{"compound": "BaAu4Ge2", "space_group": "C2/m", "method": "r2SCAN", "total DOS at the Fermi energy calculated with SOC [per eV per atom]": 0.23}
{"compound": "Na3Sc2PaTe6", "space_group": "C2/m", "method": "r²SCAN+rVV10", "total DOS at the Fermi energy calculated with SOC [per eV per atom]": 0.58}
{"compound": "Pd6PtCu5", "space_group": "P2/m", "method": "r2SCAN", "total DOS at the Fermi energy calculated with SOC [per eV per atom]": 0.67}
{"compound": "HfCrB4", "space_group": "Cmmm", "method": "r2SCAN", "total DOS at the Fermi energy calculated with SOC [per eV per atom]": 0.24, "spin-orbit-corrected cohesive energy E_coh [eV atom⁻¹]": 6.40}
{"compound": "Au2GaSb", "space_group": "R3m", "method": "r2SCAN", "total DOS at the Fermi energy calculated with SOC [per eV per atom]": 0.35}
{"compound": "Y3SnCN", "space_group": "P-3m1", "method": "r2SCAN", "total DOS at the Fermi energy calculated with SOC [per eV per atom]": 0.33}
{"compound": "Ca2MgAu4Al3", "space_group": "P-4m2", "method": "r2SCAN", "total DOS at the Fermi energy calculated with SOC [per eV per atom]": 0.46}
{"compound": "Hf2MoFe3", "space_group": "R-3m", "method": "r2SCAN", "total DOS at the Fermi energy calculated with SOC [per eV per atom]": 0.69}
{"compound": "PtGa", "space_group": "P2_13", "method": "r2SCAN", "total DOS at the Fermi energy calculated with SOC [per eV per atom]": 0.21}
{"compound": "Fr4RbHg3F12", "space_group": "Im-3m", "method": "r2SCAN", "total DOS at the Fermi energy calculated with SOC [per eV per atom]": 0.27}
{"compound": "YMgAu6", "space_group": "C2/m", "method": "r2SCAN", "total DOS at the Fermi energy calculated with SOC [per eV per atom]": 0.35}
{"compound": "Cu2MnSn3S8", "space_group": "R-3m", "method": "r2SCAN", "total DOS at the Fermi energy calculated with SOC [per eV per atom]": 0.008}
{"compound": "WCrFe", "space_group": "Imma", "method": "r2SCAN", "total DOS at the Fermi energy calculated with SOC [per eV per atom]": 0.86, "spin-orbit-corrected cohesive energy E_coh [eV atom⁻¹]": 4.99}
{"compound": "YPtGa4", "space_group": "Cmcm", "method": "r2SCAN", "total DOS at the Fermi energy calculated with SOC [per eV per atom]": 0.27}
{"compound": "La2Ni3AuSi4", "space_group": "P-4m2", "method": "r2SCAN", "total DOS at the Fermi energy calculated with SOC [per eV per atom]": 0.46}
{"compound": "Ta2WSi6", "space_group": "C222", "method": "r2SCAN", "total DOS at the Fermi energy calculated with SOC [per eV per atom]": 0.25, "spin-orbit-corrected cohesive energy E_coh [eV atom⁻¹]": 5.98}